{"formula": "WMo3Se2Te6", "sg": "Pm", "case": "-0.5% biaxial strain in the (001) plane", "xc": "HSE06@PBE", "theoretical band gap E_g [eV]": 1.2}
{"formula": "Hg3P2", "sg": "Ia-3", "xc": "GGA-PBEsol", "theoretical band gap E_g [eV]": 0.0}